Computed values

Within HSE06 hybrid DFT, rhombohedral KClF6 (space group R-3m, #166) (ε_biax = -0.8% in the (11-20) plane) is found to have a volume per atom of 15.6 Å^3/atom.